rVV10 run on C7Cl5N [Pc] (remark: without LO-TO splitting) finished: highest Γ-point phonon frequency = 2199 cm-1
r2SCAN run on BaSrAgBi [F-43m], +1% biaxial strain in the (111) plane finished: lattice parameter a = 8.267 Å, mass per unit volume = 6.370 g/cm³, average nearest-neighbor distance ⟨dNN⟩ = 3.529 Å, min. Sr–1NN distance = 3.516 Å, longest Sr bond length in the first coordination shell = 3.601 Å, strain perpendicular to the (111) plane = -0.748 %
PET-OMat-S (machine-learned potential) run on Ni9GeSb2 [P4/mmm, No. 123] finished: bulk modulus B = 175 GPa
SG4 run on Cu5AgSe [P4/mmm, No. 123] finished: density of states N(E) averaged over approximately EF ± 0.2 eV = 0.384 states/eV per atom
HSE06 run on K2TeCl4I2 [I4/m, No. 87] finished: calculated minimum direct band gap = 2.909 eV, mh* (harmonic average over directions) = 2.478 mₑ
MACE-MPA-0 (machine-learned potential) run on C6H10Cl4N4Pt [P-1] (remark: doubtful: it includes the strain energy of another functional's geometry) finished: E_f = -0.23 eV/atom
LDA run on Ta5Al [Cmmm], +2.25% uniaxial strain along [010] finished: density of states N(E) averaged over approximately EF ± 0.2 eV = 0.977 states/eV per atom
r2SCAN run on Sc5Ag4Zn [P4/mmm], -1.5% uniaxial strain along [110] finished: mean transverse normal strain = 0.490 %
HISS run on MnPd3Ni12 [P4/mmm, No. 123] finished: calculated Eg = 0.00 eV
PBEsol run on MnPdNi [C2/m, No. 12], at 2.5 GPa finished: density of states N(E) averaged over approximately EF ± 0.2 eV = 0.949 states/eV per atom, spin polarization around the Fermi energy = 3.51 %, maximum atom-resolved spin moment = 3.448 μ_B
SevenNet-l3i5+D3(BJ) (machine-learned potential) run on Zr2N2O [I4/mmm, No. 139] finished: θD^el = 341.3 K
PET-OMat-S (machine-learned potential) run on Fe3PtCo4 [P4/mmm, No. 123] finished: E_f = -0.05 eV/atom
HISS+SOC run on LuZr4TiGe4 [P4/m, No. 83] finished: calculated Eg = 0.00 eV
rMS-RPBEl run on AuAg8 [I4/mmm] finished: density of states N(E) averaged over approximately EF ± 0.2 eV = 0.271 states/eV per atom
OFR2 run on MgGeP2 [I-42d], at 4.5 GPa finished: V/N = 20.6 Å³ per atom
PET-OMAD-S (machine-learned potential) run on Pd7Ge [Fm-3m, No. 225] finished: longitudinal wave velocity of the polycrystalline aggregate = 4.484 km/s, shear sound speed (polycrystalline) = 1.833 km/s, θD^el = 253.4 K